Formula	System	Theory	Remark	⁷¹Ga C_Q [MHz]
amorphous InGaZnO4 (cooled at 3 K/ps)	Ga atom (bonded to 5 O at 1.83 to 2.31 Å), defect-free, quenched sample 1	LAK on r2SCAN geometries	such values missed their lab check; a learned potential made the glass	16.3